DFT results

1. Y2ScAlO6 (space group R-3): HSE06+BSE binding energy of the first direct exciton 0.680 eV, refractive index at 589 nm including excitonic effects 2.074
2. YGe2TaO8 (space group I-4m2): HSE06+BSE binding energy of the first direct exciton 0.788 eV, lowest optically allowed excitonic transition energy 4.756 eV, refractive index at 589 nm including excitonic effects 2.137
3. MgBeC4 (space group Cmmm): HSE06+BSE binding energy of the first direct exciton 0.357 eV, refractive index at 589 nm including excitonic effects 2.304
4. Ta2O5 (space group C2/m), +2% (100) biaxial strain, out-of-plane dimension fixed: HSE06+BSE binding energy of the first direct exciton 0.731 eV, lowest optically allowed excitonic transition energy 3.510 eV, refractive index at 589 nm including excitonic effects 2.172; vs observed: unstrained Ta2O5 (phase not stated): refractive index = 2.24 (single crystal, at 514.5 nm)
5. ordered Cs0.25K0.75Cl (space group Cmmm): HSE06+BSE binding energy of the first direct exciton 1.097 eV, lowest optically allowed excitonic transition energy 5.084 eV, refractive index at 589 nm including excitonic effects 1.701
6. Ca2LaTaO6 (space group C2/m), sheared by +1.12% between the [100] and [010] axes: HSE06+BSE (remark: doubtful) binding energy of the first direct exciton 0.590 eV, refractive index at 589 nm including excitonic effects 2.173
7. body-centered cubic SF6: HSE06+BSE binding energy of the first direct exciton 4.815 eV, lowest optically allowed excitonic transition energy 6.429 eV, refractive index at 589 nm including excitonic effects 1.388
8. K2CdTiO4 (space group I-4): G0W0+BSE binding energy of the first direct exciton 0.916 eV, lowest optically allowed excitonic transition energy 4.659 eV, refractive index at 589 nm including excitonic effects 1.855